With r2SCAN+rVV10, we obtain for a neutral missing Te atom (v_Te) in Cu2HgSnTe4 (I-42m, #121) (tellurium-rich environment) (remark: ends as Hg on Te's site beside a vacancy of Hg) an E_form of 1.63 eV.
Calculations on V on Mg's site in MgGa2SiAs4 (I-42m) with r2SCAN with HSE06 band edges (remark: further charges may be stable) yield a (1+/0) defect level above the top of the valence band of 0.88 eV and a donor ionization energy (1+/0) of 0.67 eV.
Calculations on a (111)-oriented half-Heusler TmNiBi surface (terminated by Bi over Ni, from the bulk band edges) with DFT-HSE06 (remark: 4f levels left out) yield an E_vac − E_VBM of 4.68 eV.
With DFT-r2SCAN, we obtain for the (11-20) surface of LiSr3SbO6 (R-3c) (ending in 2 Sr over 2 O) a γ_surf of 1.07 J m⁻².
Calculations on H at an interstitial site (H_i) in MgHgZn2S4 (I-42m, #121) with r2SCAN with HSE06 band edges (remark: further charges may be stable) yield a (1+/1−) defect level above the top of the valence band of 2.24 eV and a (1+/1−) defect level below the bottom of the conduction band of 0.44 eV.
With DFT-r2SCAN, we obtain for a (110)-oriented palladium sulfate surface (C2/c, #15) (terminated by half a layer of Pd over 2 O, from the bulk band edges) an E_vac − E_VBM of 6.98 eV.
With r2SCAN+rVV10 with HSE06 band edges, we obtain for a missing As atom (v_As) in InAsS4 (I-4, #82) (under the most favorable growth conditions for the defect) (remark: further charges may be stable) a defect formation energy with EF halfway between the VBM and CBM of 1.52 eV.
With DFT-HSE06, we obtain for a Ge-on-Mg antisite (Ge_Mg) in Mg2Ge3O8 (C2/m, #12) (remark: further charges may be stable) a (2+/0) defect level above the top of the valence band of 3.57 eV and a (2+/0) defect level below the bottom of the conduction band of 1.75 eV.